Calculated properties

According to DFT (r2SCAN), germanium incorporated on the aluminum sublattice (Ge_{Al}) in NbAl₃ [No. 139] (lowest-energy inequivalent site) (remark: not checked against measurements) has a heat of solution of germanium (references: bulk Ge and bulk Al) of 0.50 eV.
At the PBEsol ΔSCF on r2SCAN geometries level, a Zr atom (bonded to 8 O at 2.10 to 2.53 Å; bonded to the added O; 2.9 Å into the monoclinic ZrO2(010) from the electrode's outer plane) at interstitial O (2.5 Å into the monoclinic ZrO2(010) from the electrode's outer plane) in a stack of monoclinic ZrO2(010) between TiN(001) electrodes with 5.5 more O per nm² (remark: atoms' shifts narrowly missed their lab check; one small model of the interface; includes a wider rearrangement of the stack; atoms move off their sites; without the defect, a final state screened by an electron from the metal, up to 1 eV under the poorly screened one; a final state screened by an electron from the metal, up to 1 eV under the poorly screened one) shows an EB(Zr 3d, with defect) − EB(Zr 3d, same atom without defect) of -0.05 eV, an initial-state part of the defect-induced Zr 3d BE shift (same atom, with vs. without the defect) of -0.16 eV and a final-state contribution to the Zr 3d core-level shift relative to the same atom without the defect of 0.11 eV.
At the LAK on r2SCAN geometries level, an In atom (bonded to 5 O at 2.08 to 2.24 Å) in amorphous multicomponent oxide with In, Ga and Zn cations in a mole ratio of 10:1:1 (undefected host, quenched structure no. 5) (remark: such values missed their lab check, which had only other elements; a learned potential made the glass) shows a ¹¹⁵In C_Q of 200 MHz.
At the level of a collision-limit estimate on PBE0-D3(BJ), the gas-phase reaction [Ti(CF3)4]2 → 2 Ti(CF3)4 (remark: not checked against measurements; the functionals disagree widely; a species has a lower, rearranged form) shows an upper-limit estimate of log10(k∞ / s⁻¹) at T = 200 °C of 10.7 and an upper-limit estimate of log10(k∞ / s⁻¹) at T = 300 °C of 12.6.